compound & system & method & remark & Zn 2p3/2 binding energy (referenced to the vacuum level of the adsorbate-free surface, calibrated to one measured line) [eV] \\
\hline
hydroxylated wz-ZnO(0001) (5.6 μ-OH nm⁻²) & surface Zn atom (bonded to 4 O; 1.3 Å below the adsorbate-free surface's top heavy atom; one of 2 alike) beside intact adsorbed N2H4, coverage 0.92 per nm² & r2SCAN ΔSCF on r2SCAN+rVV10 geometries & the slab has an unscreened polarization field; the slab's own field lowers the top's lines by roughly 0.2 eV against the substrate's; its calibration, in a metal, may not carry over; a bond of the surface opens & 1024.60 \\